DFT results

W (110), bare, (cyclopentadienyl)tris(dimethylamido)hafnium adsorbed on a full inhibitor layer of hexafluoroacetylacetone (enol) (bound by Hhfac → C5HO2F6* + ½ H2; 2.0 per nm²), 1.48 nm² surface unit cell | r2SCAN+rVV10 | shortest distance from the molecule's H to the surface's W: 2.40 Å | height of the precursor's Hf above the undisturbed layer's top heavy atom: 2.0 Å | net Bader charge of the adsorbed molecule: 0.25 e
glassy InGaZnO<sub>4</sub>, Ga atom (bonded to 4 O; 3.45 Å from the defect) at interstitial H (charge -1; as a hydroxyl; nearest metals Zn at 2.4 Å, Ga at 2.4 Å, Zn at 2.7 Å, In at 3.1 Å and In at 3.3 Å) | r2SCAN (remark: not checked against measurements; a learned potential made the glass; metals trap two of the electrons, and in HSE06 such forms are almost never as stable as charge +1; includes a lasting rearrangement of the glass; without the cell's charged background, about 0.2 eV higher per unit of positive charge; with the core hole its sign may differ) | initial-state Ga 1s binding-energy shift (relative to its element's mean in the defect-free film): -0.10 eV | initial-state Ga 1s binding-energy shift (relative to the same atom without the defect): -0.24 eV